| formula | space group | case | method | result |
|---|---|---|---|---|
| Ni6As2P | P-6 | +2.25% biaxial strain in the (0001) plane | GGA-PBEsol | εzz (z normal to the (0001) plane) -3.211 % |
| BaSrCuO3 | Imm2 | - | revTPSS | electronic density of states near the Fermi level (within about 0.2 eV) 0.117 states/eV per atom |